{"formula": "ScAl4Bi", "sg": "I4/mmm, #139", "xc": "r2SCAN+rVV10", "net magnetic moment μ [μB/atom]": 0.00}
{"formula": "CrMoF6", "sg": "R-3, #148", "case": "transition: Curie", "xc": "HSE06 fit to orders", "mean-field Curie temperature from HSE06 energy mapping [K]": 48, "Weiss temperature θ from exchange constants fitted to HSE06 spin-configuration energies [K]": -44, "width of the magnon spectrum from mapping HSE06 energies of magnetic orders onto a spin model [meV]": 9}
{"formula": "Mn5FeAl3B6", "sg": "Amm2", "xc": "r2SCAN", "modulus of rigidity (G) [GPa]": 144, "elastic modulus [GPa]": 329}
{"formula": "Mn2InWO6", "sg": "P1", "xc": "r2SCAN+U", "net magnetic moment μ [μB/atom]": 0.00}
{"formula": "AgTiNbO5", "sg": "Cm, #8", "xc": "r2SCAN+rVV10", "formation energy per atom [eV per atom]": -2.55}
{"formula": "K2O", "sg": "P4/nmm", "xc": "HSE06", "calculated min. direct gap [eV]": 3.27}
{"formula": "LiZn2ScS4", "sg": "P3m1", "case": "compare: mixture", "xc": "RPBE", "RPBE equilibrium volume [Å^3/atom]": 19.95, "E_form (GGA-RPBE) [eV per atom]": -1.219}
{"formula": "MgCrN2", "sg": "R-3m, #166", "case": "double counting: following, bands: pbesol, kelvin: 600", "xc": "PBEsol+DMFT at 600 K", "relative DMFT spectral weight of the magnetic ions at the poorer gap edge (taken as 0 for no gap or a gap set by a wide band) [%]": 0.00}
{"formula": "Ni2CuSi4", "sg": "R-3m, #166", "xc": "r2SCAN", "volume per atom [Å^3/atom]": 13.2}
{"formula": "Cs4SnGe8", "sg": "Cm", "xc": "r2SCAN", "formation energy per atom [eV per atom]": -0.22}
{"formula": "Nb11MoSb4", "sg": "P-4m2, #115", "xc": "r2SCAN", "net magnetic moment μ [μB/atom]": 0.00}
{"formula": "HfTi2C3", "sg": "Immm, #71", "xc": "r2SCAN", "compression modulus [GPa]": 252}
{"formula": "Y3BiO6", "sg": "P1, #1", "xc": "r2SCAN+rVV10", "calculated min. direct gap [eV]": 2.51}
{"formula": "half-Heusler TiPdSb", "case": "u: 6.5, double counting: fixed, bands: pbesol, kelvin: 600", "xc": "PBEsol+DMFT at 600 K with U = 6.5 eV and a fixed double counting", "relative DMFT spectral weight of the magnetic ions at the poorer gap edge (taken as 0 for no gap or a gap set by a wide band) [%]": 0.00}
{"formula": "Mn3Zn2Ge5", "sg": "Cmcm, #63", "xc": "r2SCAN", "net magnetic moment μ [μB/atom]": 0.00}
{"formula": "marcasite-type NiAs2", "xc": "r2SCAN+rVV10", "net magnetic moment μ [μB/atom]": 0.00}